Calculated properties

InZn2AsTe2 [P3m1] was studied in DFT (r2SCAN), where its ΔH_f equals -0.50 eV atom⁻¹.

CsCl-type NiMn was studied in DFT (r2SCAN), where its ΔH_f equals -0.29 eV atom⁻¹.

CdCu2GeTe2Se2 [C2] was studied in DFT (r2SCAN), where its ΔH_f equals -0.32 eV atom⁻¹.

Within DFT (r2SCAN), GaW2C [P6_3/mmc] is found to have a ΔH_f of 0.11 eV atom⁻¹.

Within r²SCAN+rVV10, Mg4HgS5 [R3m] is found to have a ΔH_f of -1.35 eV atom⁻¹.

V4SiC2 [P63/mmc] was studied in DFT (r2SCAN), where its ΔH_f equals -0.52 eV atom⁻¹.

Within DFT (r2SCAN), VFe [Pm-3m] is found to have a ΔH_f of -0.06 eV atom⁻¹.

Within DFT (r2SCAN), InNi2Sc2 [P4/mbm] is found to have a ΔH_f of -0.53 eV atom⁻¹.

Within DFT (r2SCAN), CoVNb [Amm2] is found to have a ΔH_f of -0.11 eV atom⁻¹.

Within DFT (r2SCAN), Cu3Ca2 [Cmcm] is found to have a ΔH_f of -0.08 eV atom⁻¹.

Y2V2O7 [Fd-3m] was studied in r²SCAN+U, where its ΔH_f equals -3.21 eV atom⁻¹.

Ni4Zr4Ge7 [I4/mmm] (NSP calculation) was studied in DFT (r2SCAN), where its ΔH_f equals -0.64 eV atom⁻¹.